Cu$_{2}$MgAu (P4/mmm) / DFT-PBEsol (remark: without LO-TO splitting) / top optical phonon 292 cm⁻¹
NbHfCSi (Pmn2$_{1}$) / DFT-PBEsol / elastic Debye temperature 409.5 K